Calculated properties

Experiment gives bulk LiInTe2 (tetragonal, I-42d) a band gap of 1.5 eV (direct). HSE06 predicts that the chalcopyrite LiInTe2 (110) surface (9.2 Å thick) has a calculated lowest direct bandgap of 2.435 eV.

SevenNet-l3i5+D3(BJ) (machine-learned potential) gives YInAl2O6 (space group Imm2) an E_f of -2.84 eV atom⁻¹.

HSE06@PBE gives substitutional Mo on the W site (next to 3 Se and 3 Te) in ordered WSe1.5Te0.5 (space group P3m1) (1 of 8 replaced) a calculated widest DOS gap near the Fermi level E_F of 1.283 eV and a calculated HOMO-LUMO gap of 1.283 eV.

r²SCAN predicts that the Ta3CN2 (010) surface (space group Cm) (8.9 Å thick) has a near-Fermi-level density of states (DOS, window half-width ≈ 0.2 eV) of 0.380 states/eV per atom.

GGA-PBE gives substitutional Ge on the P site (next to 1 Al and 3 In) in In3AlP2As2 (space group R3m) (x_Ge = 12.5%) a unit-cell parameter a of 4.213 Å, a unit-cell edge length c of 41.61 Å, a mean distance between the dopant and its 4 nearest neighbours of 2.579 Å and a relative change in mean atomic volume of 0.895 %.

r²SCAN predicts that Ag3Cu3Sn2 (space group Pmm2) (under -0.75% of biaxial strain in the (100) plane (on the ordered crystal's own axes)) has a near-Fermi-level density of states (DOS, window half-width ≈ 0.4 eV) of 0.240 states/eV per atom.

GGA-PBEsol gives TaMoN2 (space group P-3m1) an E_f of -0.86 eV atom⁻¹.

WC predicts that the ZnSiO3 (001) surface (space group C2/m) (11.0 Å thick) (remark: doubtful: it includes the strain energy of another functional's geometry) has a surface energy per unit area of 0.87 J/m^2.

LDA predicts that MgP2O6 (space group C2/m) has a CBM effective mass of 0.48 m_0.

Experiment gives SiO2 (quartz, P3121) a mean surface energy of 0.78 J/m² (powder). PET-MAD-S 1.6 (machine-learned potential) predicts that the α-quartz SiO2 (0001) surface (5.5 Å thick) has a surface energy per unit area of 2.54 J/m^2.

GGA-PBEsol gives the (10-10) surface of Pd2Si (space group P-62m) (11.2 Å film) an average nearest-neighbor distance of 2.409 Å, an extent of the slab's atomic coordinates along the surface normal of 9.639 Å and a minimum interatomic distance of 2.353 Å.

GGA-PBE gives a neutral O interstitial in rock-salt ZrN (space group Fm-3m) (32-atom cell) a near-Fermi-level density of states (DOS, window half-width ≈ 0.4 eV) of 0.331 states/eV per atom.

LDA predicts that GeBi2Te4 (space group R3m) (remark: doubtful: the gap is so narrow that the bands may be inverted) has a CBM effective mass of 0.11 m_0.

LDA predicts that the NbP (110) surface (space group I41md) (8.2 Å thick) has a surface energy per unit area of 2.64 J/m^2.

GGA-PBEsol predicts that TiSiC2 (space group R3m) has an atomic volume of 11.6 Å³ per atom.

GGA-PBE gives Lu8Te (space group P-62m) a near-Fermi-level density of states (DOS, window half-width ≈ 0.4 eV) of 1.046 states/eV per atom.